Relaxed structures from a DFT study of Al on C's site at the 30° Shockley partial in C (Fd-3m)

They can include metastable forms and reference structures, such as a clean host or a free molecule. Learned potentials proposed many of the starting structures, and made any amorphous part.

The defect in the dipole's cell (AlC575, charge -1), relaxed in r2SCAN:
576
Lattice="13.4648 -12.3769 0.6472 12.7765 12.3769 -0.4994 0 0 10.0687" pbc="T T T"
C 7.863 5.92 -0.176
C 10.814 3.853 -0.057
C 16.618 4.381 -0.077
C 12.257 5.908 -0.054
C 16.605 5.912 -0.087
C 9.332 6.43 -0.11
C 18.045 6.432 -0.129
C 9.343 7.982 -0.091
C 9.401 1.788 -0.024
C 13.776 1.801 0.011
C 10.848 2.313 -0.017
C 15.212 2.321 -0.013
C 15.18 3.859 -0.045
C 12.268 4.368 -0.045
C 13.71 6.42 -0.05
C 13.718 7.958 -0.035
C 10.817 8.485 -0.042
C 15.168 8.468 -0.044
C 10.855 10.027 0.009
C 15.191 10.006 -0.008
C 12.328 10.54 0.032
C 8.113 -0.287 0.133
C 12.399 -0.257 0.084
C 9.505 0.247 0.076
C 8.136 -1.848 0.206
C 18.386 -4.359 0.308
C 6.728 -3.939 0.311
C 6.73 -2.452 0.303
C 5.274 -4.428 0.373
C 19.858 -3.828 0.378
C 19.856 -2.252 0.361
C 3.849 -1.861 0.468
C 21.376 -1.772 0.605
C 3.883 -0.283 0.56
C 2.503 0.247 0.623
C 2.63 1.812 0.742
C 25.877 -0.272 0.762
C 24.458 0.261 0.8
C 4.131 2.316 0.804
C 21.503 -0.22 0.87
C 4.165 3.862 0.863
C 21.665 2.387 0.992
C 21.678 3.911 1.007
C 5.648 4.359 0.977
C 7.128 6.446 1.043
C 20.229 1.904 1.114
C 8.609 3.845 1.139
C 18.783 4.411 1.108
C 18.772 5.931 1.103
C 6.024 -0.435 1.202
C 7.182 1.747 1.155
C 15.95 1.811 1.247
C 8.638 2.298 1.188
C 17.376 2.34 1.2
C 13.003 3.854 1.224
C 17.35 3.877 1.169
C 10.072 4.366 1.179
C 14.449 4.37 1.214
C 10.064 5.913 1.168
C 14.436 5.907 1.205
C 11.527 6.424 1.2
C 15.882 6.421 1.185
C 11.538 7.967 1.218
C 15.886 7.953 1.194
C 13 8.476 1.235
C 14.58 -0.254 1.331
C 18.893 -0.207 1.313
C 11.658 0.257 1.332
C 16.011 0.268 1.304
C 11.594 1.798 1.266
C 13.037 2.315 1.258
C 13.034 10.018 1.277
C 14.492 10.532 1.279
C 11.747 -10.547 1.384
C 13.206 -10.035 1.385
C 13.237 -8.488 1.43
C 14.703 -7.975 1.448
C 11.803 -5.914 1.434
C 11.785 -4.365 1.444
C 13.236 -3.854 1.439
C 13.201 -2.313 1.406
C 10.282 -1.799 1.413
C 14.645 -1.797 1.398
C 10.223 -0.262 1.357
C 7.344 0.206 1.351
C 10.346 -7.96 1.468
C 10.344 -6.426 1.474
C 14.716 -6.427 1.467
C 16.186 -5.918 1.495
C 16.173 -4.368 1.486
C 8.878 -3.876 1.493
C 17.636 -3.847 1.525
C 8.856 -2.338 1.462
C 17.603 -2.298 1.477
C 6.005 -1.907 1.55
C 19.058 -1.749 1.509
C 20.214 0.431 1.462
C 19.129 -6.45 1.617
C 7.439 -5.935 1.555
C 7.442 -4.414 1.553
C 20.6 -4.364 1.686
C 4.553 -3.917 1.657
C 4.57 -2.393 1.672
C 22.081 -3.87 1.8
C 4.736 0.213 1.794
C 22.112 -2.324 1.859
C 23.612 -1.824 1.921
C 1.784 -0.279 1.863
C 0.366 0.245 1.894
C 23.736 -0.262 2.039
C 22.355 0.273 2.104
C 4.865 1.765 2.06
C 22.387 1.852 2.195
C 6.386 2.249 2.304
C 6.387 3.824 2.286
C 20.953 4.424 2.289
C 7.861 5.92 2.341
C 19.502 2.45 2.361
C 19.499 3.936 2.352
C 7.861 4.356 2.357
C 16.622 4.381 2.44
C 16.609 5.913 2.43
C 9.33 6.431 2.408
C 18.052 6.431 2.388
C 9.341 7.983 2.428
C 18.123 0.288 2.531
C 9.393 1.785 2.497
C 13.78 1.802 2.527
C 18.096 1.849 2.458
C 10.846 2.31 2.501
C 15.215 2.321 2.504
C 10.812 3.852 2.461
C 15.183 3.859 2.472
C 12.267 4.367 2.473
C 12.256 5.908 2.464
C 13.711 6.42 2.468
C 13.72 7.96 2.482
C 10.815 8.485 2.478
C 15.173 8.471 2.473
C 10.851 10.027 2.528
C 15.204 10.011 2.508
C 13.916 -10.575 2.622
C 12.406 -0.257 2.599
C 16.732 -0.241 2.588
C 9.467 0.245 2.606
C 13.84 0.26 2.58
C 12.324 10.54 2.553
C 11.046 -10.021 2.67
C 15.388 -10.042 2.653
C 11.067 -8.479 2.706
C 15.427 -8.495 2.707
C 12.517 -7.972 2.697
C 12.51 -6.412 2.676
C 9.589 -5.918 2.737
C 13.988 -5.908 2.718
C 9.606 -4.378 2.736
C 13.974 -4.368 2.709
C 15.431 -3.853 2.72
C 11.044 -3.825 2.693
C 11.016 -2.304 2.664
C 15.393 -2.311 2.681
C 8.116 -1.831 2.727
C 12.46 -1.797 2.651
C 16.839 -1.785 2.688
C 8.022 -0.298 2.661
C 16.907 -7.989 2.753
C 8.162 -6.435 2.783
C 16.938 -6.434 2.766
C 18.399 -5.924 2.835
C 18.39 -4.358 2.823
C 6.712 -3.897 2.832
C 6.698 -2.352 2.823
C 5.273 -4.42 2.891
C 19.862 -3.831 2.893
C 19.865 -2.264 2.875
C 3.884 -1.861 2.982
C 21.397 -1.783 3.11
C 3.988 -0.304 3.065
C 2.55 0.241 3.123
C 20.269 0.428 3.172
C 25.867 -0.273 3.29
C 21.579 -0.23 3.32
C 24.445 0.256 3.326
C 2.641 1.806 3.254
C 4.136 2.308 3.317
C 4.168 3.86 3.378
C 20.255 1.9 3.536
C 21.674 2.391 3.49
C 21.685 3.914 3.518
C 5.649 4.357 3.493
C 18.786 4.412 3.636
C 18.778 5.932 3.63
C 7.126 6.446 3.562
C 7.16 1.739 3.682
C 8.632 2.291 3.707
C 17.376 2.341 3.723
C 8.605 3.841 3.657
C 13.004 3.854 3.741
C 17.351 3.878 3.692
C 10.07 4.364 3.696
C 14.449 4.369 3.731
C 10.063 5.912 3.685
C 14.436 5.906 3.721
C 11.527 6.423 3.716
C 15.882 6.419 3.702
C 11.538 7.966 3.735
C 15.885 7.95 3.713
C 11.697 -5.831 3.799
C 18.971 -0.205 3.762
C 11.662 0.254 3.842
C 16.006 0.269 3.831
C 11.596 1.797 3.782
C 15.949 1.812 3.77
C 13.038 2.314 3.774
C 13.001 8.476 3.751
C 13.036 10.017 3.792
C 14.495 10.532 3.793
C 11.742 -10.559 3.901
C 13.217 -10.062 3.883
C 13.241 -8.539 3.938
C 11.765 -4.344 3.93
C 13.203 -2.315 3.924
C 10.286 -1.807 3.927
C 14.647 -1.793 3.917
C 10.232 -0.266 3.868
C 14.578 -0.253 3.856
C 7.269 0.203 3.936
C 10.35 -7.961 3.981
C 14.709 -7.979 3.966
C 10.324 -6.412 3.962
C 14.768 -6.416 3.977
C 16.217 -5.918 3.992
C 16.185 -4.36 3.999
C 8.881 -3.878 4.005
C 13.239 -3.854 3.954
C 17.645 -3.84 4.04
C 8.859 -2.341 3.975
C 17.614 -2.289 3.992
C 19.082 -1.74 4.016
C 19.127 -6.451 4.135
C 7.449 -5.935 4.067
C 7.446 -4.415 4.062
C 20.598 -4.363 4.206
C 4.55 -3.921 4.179
C 4.56 -2.401 4.208
C 5.981 -1.905 4.16
C 22.077 -3.867 4.321
C 22.106 -2.318 4.382
C 23.6 -1.821 4.445
C 1.794 -0.279 4.37
C 0.375 0.247 4.407
C 4.657 0.218 4.378
C 5.968 -0.433 4.524
C 23.688 -0.26 4.575
C 22.243 0.285 4.634
C 4.843 1.774 4.589
C 22.343 1.833 4.715
C 6.379 2.26 4.825
C 6.384 3.827 4.805
C 20.962 4.416 4.807
C 19.538 2.35 4.875
C 19.522 3.895 4.866
C 7.86 4.356 4.875
C 7.86 5.919 4.858
C 16.608 5.912 4.947
C 9.33 6.43 4.925
C 18.051 6.432 4.905
C 9.342 7.981 4.944
C 18.217 0.301 5.037
C 9.402 1.785 5.011
C 13.777 1.801 5.045
C 18.121 1.833 4.971
C 10.849 2.311 5.017
C 15.212 2.321 5.022
C 10.814 3.852 4.978
C 15.181 3.859 4.989
C 12.268 4.367 4.99
C 16.62 4.381 4.957
C 12.256 5.908 4.981
C 13.71 6.42 4.985
C 13.718 7.958 5
C 10.817 8.484 4.993
C 15.168 8.468 4.991
C 10.855 10.026 5.044
C 15.192 10.006 5.027
C 13.92 -10.568 5.145
C 12.399 -0.261 5.119
C 16.776 -0.237 5.092
C 9.507 0.242 5.111
C 13.833 0.258 5.099
C 12.328 10.539 5.068
C 11.009 -10.053 5.191
C 15.391 -10.044 5.17
C 11.054 -8.53 5.223
C 15.43 -8.497 5.221
C 12.515 -8.197 5.205
Al 12.536 -6.427 5.237
C 14.207 -5.839 5.243
C 14.02 -4.345 5.229
C 11.048 -3.858 5.227
C 15.452 -3.818 5.238
C 11.02 -2.32 5.195
C 15.411 -2.293 5.198
C 8.139 -1.85 5.24
C 12.459 -1.804 5.172
C 16.855 -1.773 5.202
C 8.114 -0.29 5.168
C 16.907 -7.991 5.272
C 8.178 -6.433 5.311
C 16.93 -6.437 5.292
C 9.62 -5.912 5.271
C 9.61 -4.381 5.259
C 18.388 -4.358 5.343
C 6.732 -3.941 5.346
C 6.732 -2.454 5.337
C 18.394 -5.925 5.358
C 5.277 -4.429 5.408
C 19.858 -3.829 5.413
C 19.857 -2.253 5.396
C 3.849 -1.862 5.502
C 21.376 -1.774 5.641
C 3.883 -0.284 5.595
C 2.502 0.246 5.659
C 25.877 -0.274 5.799
C 24.457 0.256 5.836
C 2.629 1.811 5.778
C 4.131 2.315 5.84
C 21.501 -0.224 5.906
C 4.165 3.862 5.9
C 21.664 2.384 6.028
C 21.68 3.91 6.044
C 5.648 4.359 6.013
C 18.786 4.412 6.144
C 18.778 5.932 6.14
C 7.126 6.446 6.08
C 6.024 -0.436 6.236
C 7.182 1.746 6.189
C 20.229 1.903 6.15
C 8.638 2.297 6.222
C 17.377 2.341 6.235
C 8.608 3.844 6.174
C 17.351 3.878 6.203
C 10.071 4.366 6.213
C 14.449 4.369 6.248
C 10.064 5.913 6.203
C 14.437 5.906 6.239
C 11.527 6.423 6.234
C 15.883 6.42 6.219
C 15.887 7.952 6.229
C 18.894 -0.206 6.348
C 16.013 0.27 6.339
C 11.594 1.796 6.301
C 15.951 1.812 6.282
C 13.037 2.314 6.292
C 13.003 3.854 6.258
C 11.538 7.967 6.252
C 13 8.476 6.269
C 13.034 10.017 6.312
C 14.492 10.531 6.314
C 11.745 -10.558 6.423
C 13.218 -10.062 6.443
C 13.203 -2.315 6.443
C 14.649 -1.793 6.433
C 10.225 -0.267 6.395
C 14.581 -0.253 6.367
C 7.345 0.205 6.386
C 11.659 0.254 6.367
C 13.243 -8.538 6.469
C 10.347 -7.962 6.51
C 14.71 -7.979 6.48
C 14.769 -6.416 6.509
C 16.185 -4.362 6.526
C 11.764 -4.346 6.524
C 8.881 -3.877 6.532
C 13.239 -3.855 6.481
C 8.857 -2.34 6.499
C 17.607 -2.295 6.513
C 10.285 -1.807 6.454
C 19.06 -1.748 6.545
C 20.214 0.431 6.498
C 10.317 -6.412 6.554
C 7.448 -5.934 6.596
C 16.218 -5.92 6.555
C 7.446 -4.414 6.591
C 17.641 -3.843 6.563
C 6.006 -1.908 6.584
C 19.127 -6.451 6.656
C 11.689 -5.836 6.675
C 20.599 -4.364 6.722
C 4.554 -3.917 6.691
C 4.57 -2.394 6.706
C 22.081 -3.871 6.836
C 4.736 0.212 6.829
C 22.112 -2.325 6.895
C 1.784 -0.28 6.9
C 0.366 0.244 6.942
C 23.612 -1.825 6.957
C 23.736 -0.262 7.076
C 22.355 0.273 7.139
C 4.865 1.764 7.095
C 22.387 1.852 7.231
C 6.386 2.248 7.339
C 6.387 3.824 7.322
C 20.952 4.424 7.328
C 19.502 2.449 7.397
C 19.499 3.936 7.389
C 7.86 4.356 7.392
C 7.861 5.92 7.376
C 9.33 6.431 7.443
C 18.052 6.431 7.423
C 9.393 1.785 7.531
C 18.096 1.849 7.494
C 10.846 2.309 7.535
C 15.215 2.321 7.538
C 10.812 3.852 7.495
C 15.183 3.859 7.506
C 12.267 4.367 7.507
C 16.622 4.381 7.474
C 12.256 5.908 7.498
C 16.609 5.913 7.464
C 13.711 6.42 7.502
C 9.342 7.983 7.462
C 13.72 7.96 7.516
C 10.815 8.485 7.512
C 15.173 8.471 7.507
C 15.204 10.011 7.542
C 12.406 -0.257 7.636
C 16.732 -0.24 7.623
C 9.467 0.245 7.641
C 13.84 0.26 7.615
C 18.123 0.288 7.566
C 13.78 1.802 7.562
C 10.851 10.028 7.563
C 12.323 10.54 7.589
C 13.917 -10.576 7.676
C 11.046 -10.021 7.707
C 15.388 -10.043 7.693
C 11.067 -8.478 7.744
C 15.426 -8.495 7.74
C 12.516 -7.97 7.734
C 13.974 -4.368 7.746
C 11.016 -2.304 7.724
C 15.393 -2.312 7.718
C 12.46 -1.797 7.691
C 16.839 -1.785 7.723
C 8.022 -0.298 7.696
C 16.906 -7.99 7.793
C 8.161 -6.434 7.842
C 12.508 -6.412 7.789
C 16.937 -6.434 7.818
C 9.588 -5.918 7.804
C 13.987 -5.908 7.755
C 9.605 -4.377 7.784
C 15.431 -3.853 7.758
C 11.044 -3.826 7.761
C 8.116 -1.831 7.762
C 18.398 -5.925 7.883
C 5.273 -4.42 7.926
C 18.39 -4.359 7.862
C 6.712 -3.897 7.868
C 19.863 -3.831 7.93
C 6.698 -2.352 7.858
C 19.865 -2.263 7.91
C 3.884 -1.861 8.017
C 21.398 -1.781 8.146
C 3.989 -0.303 8.1
C 2.551 0.242 8.159
C 20.27 0.428 8.209
C 25.867 -0.272 8.328
C 2.642 1.807 8.29
C 21.582 -0.226 8.356
C 24.447 0.262 8.363
C 4.136 2.308 8.353
C 4.167 3.859 8.414
C 21.675 2.394 8.526
C 5.649 4.357 8.529
C 20.255 1.9 8.573
C 21.683 3.914 8.555
C 7.127 6.446 8.599
C 7.16 1.74 8.716
C 8.631 2.292 8.741
C 8.605 3.842 8.691
C 17.349 3.877 8.727
C 10.07 4.364 8.73
C 18.783 4.412 8.672
C 10.064 5.912 8.719
C 18.772 5.932 8.668
C 15.88 6.42 8.736
C 15.885 7.95 8.747
C 18.97 -0.206 8.798
C 11.595 1.798 8.816
C 15.948 1.811 8.804
C 13.038 2.315 8.808
C 17.374 2.34 8.758
C 13.004 3.854 8.775
C 14.449 4.369 8.765
C 14.436 5.906 8.755
C 11.527 6.422 8.751
C 11.539 7.966 8.769
C 13.002 8.476 8.785
C 13.036 10.017 8.827
C 14.494 10.533 8.827
C 11.744 -10.547 8.941
C 13.205 -10.034 8.942
C 10.23 -0.26 8.905
C 14.576 -0.254 8.892
C 11.662 0.257 8.877
C 16.004 0.267 8.866
C 13.236 -8.487 8.981
C 10.348 -7.958 9.023
C 14.702 -7.974 8.997
C 10.344 -6.425 9.039
C 14.716 -6.426 9.017
C 11.803 -5.913 9.04
C 11.785 -4.364 9.01
C 16.175 -4.366 9.039
C 8.879 -3.876 9.044
C 13.235 -3.854 8.995
C 8.857 -2.338 9.012
C 13.2 -2.313 8.961
C 17.61 -2.293 9.028
C 10.284 -1.799 8.968
C 14.644 -1.797 8.952
C 7.268 0.204 8.97
C 7.44 -5.936 9.108
C 16.186 -5.916 9.05
C 7.443 -4.414 9.1
C 17.64 -3.844 9.078
C 19.081 -1.742 9.052
C 19.128 -6.451 9.173
C 20.599 -4.362 9.241
C 4.549 -3.92 9.213
C 4.559 -2.401 9.242
C 5.98 -1.904 9.194
C 22.078 -3.867 9.356
C 22.107 -2.316 9.417
C 1.794 -0.276 9.405
C 4.657 0.219 9.412
C 0.373 0.252 9.441
C 23.601 -1.819 9.48
C 5.968 -0.432 9.559
C 23.69 -0.254 9.61
C 4.844 1.774 9.623
C 22.251 0.295 9.668
C 22.353 1.853 9.751
C 6.385 3.827 9.839
C 20.957 4.415 9.842
C 6.379 2.26 9.859
C 19.536 2.349 9.909
C 19.518 3.894 9.901
C 7.86 4.357 9.909
C 18.119 1.83 10.006
C 16.77 -0.244 10.127
C 13.832 0.259 10.133
C 18.214 0.296 10.072
C 13.915 -10.555 10.18
C 11.034 -10.023 10.225
C 15.389 -10.039 10.205
C 11.019 -2.314 10.229
C 15.395 -2.311 10.232
C 12.458 -1.799 10.206
C 16.847 -1.785 10.237
C 11.063 -8.48 10.26
C 15.425 -8.493 10.256
C 12.518 -7.97 10.251
C 16.902 -7.99 10.306
C 8.171 -6.435 10.346
C 12.523 -6.423 10.267
C 16.917 -6.435 10.325
C 9.617 -5.918 10.304
C 13.985 -5.913 10.271
C 9.609 -4.381 10.294
C 13.973 -4.369 10.261
C 11.052 -3.855 10.262
C 15.43 -3.854 10.273
C 18.39 -5.924 10.392
